Simulation summary

* amorphous Si3N4 with 4.3 F and 4.3 NH per nm², surface Si atom (bonded to 4 N, and to O of the adsorbate; 1.6 Å below the adsorbate-free surface's top heavy atom) beside intact adsorbed EtOH, coverage 0.86 per nm²: r²SCAN ΔSCF on r²SCAN+rVV10 geometries (remark: its lab check passed, but had no case like this; one small patch, and a learned potential made the glass; the surface is metastable, as it has a lower form) core-level Si 2p3/2 binding energy (from the vacuum level of the adsorbate-free surface, calibrated to one measured line) 107.13 eV, core-level Si 2p3/2 binding-energy shift (relative to the substrate's own line) 0.11 eV, initial-state part of the Si 2p3/2 shift (relative to the substrate's own line) 0.07 eV, final-state (screening) part of the Si 2p3/2 shift (relative to the substrate's own line) 0.04 eV
* clean NiSi(010) (Pnma setting, b the shortest axis), surface Si atom (bonded to 4 Ni and Si, and to Ti of the adsorbate; 0.2 Å above the adsorbate-free surface's top heavy atom) beside intact adsorbed Ti(OiPr)4, coverage 0.44 per nm²: r²SCAN ΔSCF on r²SCAN+rVV10 geometries (remark: its lab check passed, but had no case like this; the thin slab distorts; the surface is metastable, as it has a lower form; partly dissociated, with a bond stretched by over 18%) core-level Si 2p3/2 binding energy (from the Fermi level, calibrated to one measured line) 98.71 eV, core-level Si 2p3/2 binding-energy shift (relative to the substrate's own line) -0.86 eV, initial-state part of the Si 2p3/2 shift (relative to the substrate's own line) -0.76 eV, final-state (screening) part of the Si 2p3/2 shift (relative to the substrate's own line) -0.10 eV
* clean (-111)-oriented monoclinic HfO2 surface, Si atom (in CH3Cl2Si; bonded to C and 2 Cl, and to O of the surface) of reacted SiMeCl3 (split into CH3Cl2Si (on Hf and O) and Cl (on Hf)), coverage 0.76 per nm²: r²SCAN ΔSCF on r²SCAN+rVV10 geometries (remark: its lab check passed, but had no case like this; other products may be lower) core-level Si 2p3/2 binding energy (from the vacuum level of the adsorbate-free surface, calibrated to one measured line) 108.26 eV
* 4H-SiC(0001) with a full monolayer of hydrogen atop the surface silicon atoms, surface Si atom (bonded to 3 C, and to F of the adsorbate; 0.1 Å below the adsorbate-free surface's top heavy atom) beside reacted F2 (split into F (on Si) and HF (with H from the slab, with no bond to the surface)), coverage 1.02 per nm²: PBEsol ΔSCF on r²SCAN+rVV10 geometries (remark: other products may be lower) core-level Si 2p3/2 binding energy (from the vacuum level of the adsorbate-free surface, calibrated to one measured line) 106.34 eV, core-level Si 2p3/2 binding-energy shift (relative to the substrate's own line) 0.76 eV
* clean (100) surface of silicon with p(2×2) ordering of buckled dimers, surface Si atom (bonded to 3 Si, and to N of the adsorbate; 0.3 Å below the adsorbate-free surface's top heavy atom; one of 2 alike) beside intact adsorbed Ta(NtBu)(NEt2)3, coverage 0.42 per nm²: r²SCAN ΔSCF on r²SCAN+rVV10 geometries (remark: its lab check passed, but had no case like this; at best metastable, as a reacted form is lower) core-level Si 2p3/2 binding energy (from the vacuum level of the adsorbate-free surface, calibrated to one measured line) 104.67 eV, core-level Si 2p3/2 binding-energy shift (relative to the substrate's own line) 0.43 eV, initial-state part of the Si 2p3/2 shift (relative to the substrate's own line) 0.32 eV, final-state (screening) part of the Si 2p3/2 shift (relative to the substrate's own line) 0.11 eV
* (100)-oriented Si0.5Ge0.5 with a bare surface (tilted dimers, p(2×2) superstructure), surface Si atom (bonded to Si and Ge, and to 2 O of the adsorbate; 2.8 Å below the adsorbate-free surface's top heavy atom; one of 2 alike) beside reacted O3 (split into 3 × O (on Si)), coverage 0.82 per nm²: HSE06 ΔSCF on r²SCAN+rVV10 geometries (remark: one random arrangement of the alloy; other products may be lower) core-level Si 2p3/2 binding energy (from the vacuum level of the adsorbate-free surface, calibrated to one measured line) 105.58 eV, core-level Si 2p3/2 binding-energy shift (relative to the substrate's own line) 1.36 eV
* clean C54 TiSi2(001) surface, surface Si atom (bonded to Si and 4 Ti, and to Sn of the adsorbate; level with the adsorbate-free surface's top heavy atom; one of 2 alike) beside reacted SnCl4 (split into Cl2Sn (on Si and Ti) and 2 × Cl (on Ti)), coverage 0.64 per nm²: PBEsol ΔSCF on r²SCAN+rVV10 geometries (remark: its lab check passed, but had no case like this; the thin slab distorts; the surface is metastable, as it has a lower form; other products may be lower) core-level Si 2p3/2 binding energy (from the Fermi level, calibrated to one measured line) 99.41 eV, core-level Si 2p3/2 binding-energy shift (relative to the substrate's own line) 0.25 eV
* bare GaAs(110), Si atom (bonded to H and 3 N) of intact adsorbed SiH(NMe2)3, coverage 0.74 per nm²: PBEsol ΔSCF on r²SCAN+rVV10 geometries (remark: its lab check passed, but had no case like this) core-level Si 2p3/2 binding energy (from the vacuum level of the adsorbate-free surface, calibrated to one measured line) 106.62 eV
* Ir(111), with a quarter layer of O in fcc hollows (2×2), Si atom (bonded to 2 Cl, and to O and Ir of the surface) of intact adsorbed SiCl2, coverage 0.98 per nm²: PBEsol ΔSCF on r²SCAN+rVV10 geometries (remark: its lab check passed, but had no case like this; a bond of the surface opens) core-level Si 2p3/2 binding energy (from the Fermi level, calibrated to one measured line) 100.68 eV
* bare Pt(111) slab, Si atom (in H3NSi3; bonded to H and N, and to 3 Pt of the surface; one of 3 alike) of reacted trisilylamine (split into H3NSi3 (on Pt) and 6 × H (on Pt)), coverage 0.94 per nm²: PBEsol ΔSCF on r²SCAN+rVV10 geometries (remark: its lab check passed, but had no case like this; other products may be lower) core-level Si 2p3/2 binding energy (from the Fermi level, calibrated to one measured line) 100.20 eV
* clean (100) surface of germanium with p(2×2) ordering of buckled dimers, Si atom (in C4H13N2Si; bonded to H and 2 N, and to Ge of the surface) of the adsorbed product of the step SiH(NMe2)3 → SiH(NMe2)2* + NMe2*, coverage 0.78 per nm²: HSE06 ΔSCF on r²SCAN+rVV10 geometries (remark: its lab check passed, but had no case like this; the product may have lower forms) core-level Si 2p3/2 binding energy (from the vacuum level of the adsorbate-free surface, calibrated to one measured line) 105.87 eV
* clean CoSi2(111) surface with Si–Co–Si trilayer termination, surface Si atom (bonded to 3 Co and 2 Si, and to N of the adsorbate; 0.1 Å above the adsorbate-free surface's top heavy atom; one of 3 alike) beside intact adsorbed HfCp(NMe2)3, coverage 0.91 per nm²: r²SCAN ΔSCF on r²SCAN+rVV10 geometries (remark: its lab check passed, but had no case like this; partly dissociated, with a bond stretched by over 18%) core-level Si 2p3/2 binding energy (from the Fermi level, calibrated to one measured line) 99.39 eV, core-level Si 2p3/2 binding-energy shift (relative to the substrate's own line) 0.00 eV, initial-state part of the Si 2p3/2 shift (relative to the substrate's own line) -0.08 eV, final-state (screening) part of the Si 2p3/2 shift (relative to the substrate's own line) 0.08 eV
* dehydrated a-SiO2 surface carrying free OH groups (1.4 per nm²) alongside strained, exposed Si atoms, surface Si atom (bonded to 4 O, and to N of the adsorbate; 1.5 Å below the adsorbate-free surface's top heavy atom) beside intact adsorbed SiH2(NEt2)2, coverage 0.69 per nm²: PBEsol ΔSCF on r²SCAN+rVV10 geometries (remark: its lab check passed, but had no case like this; one small patch, and a learned potential made the glass; the surface is metastable, as it has a lower form; at best metastable, as a reacted form is lower) core-level Si 2p3/2 binding energy (from the vacuum level of the adsorbate-free surface, calibrated to one measured line) 108.75 eV, core-level Si 2p3/2 binding-energy shift (relative to the substrate's own line) 0.18 eV
* MgO(100) (clean surface), Si atom (in a molecule with no bond to the surface; bonded to N and 3 C; one of 2 alike) of intact adsorbed SiMe3(NHSiMe3), coverage 0.71 per nm²: HSE06 ΔSCF on r²SCAN+rVV10 geometries (remark: its lab check passed, but had no case like this) core-level Si 2p3/2 binding energy (from the vacuum level of the adsorbate-free surface, calibrated to one measured line) 105.42 eV
* hydroxylated bixbyite Y2O3(111) surface with 3.1 bridging OH groups per nm², Si atom (in SiH3; bonded to 3 H, and to O of the surface) of the adsorbed product of the step O-H* + SiH3(NiPr2) → O-SiH3* + HNiPr2, coverage 0.52 per nm²: r²SCAN ΔSCF on r²SCAN+rVV10 geometries (remark: its lab check passed, but had no case like this; the product may have lower forms) core-level Si 2p3/2 binding energy (from the vacuum level of the adsorbate-free surface, calibrated to one measured line) 105.59 eV
* GaN(10-10) (clean surface), Si atom (in C6H16NSi; bonded to 2 H and N, and to N of the surface) of reacted SiH3(NiPr2) (split into C6H16NSi (on Ga and N) and H (on Ga)), coverage 1.01 per nm²: PBEsol ΔSCF on r²SCAN+rVV10 geometries (remark: its lab check passed, but had no case like this; other products may be lower) core-level Si 2p3/2 binding energy (from the vacuum level of the adsorbate-free surface, calibrated to one measured line) 106.25 eV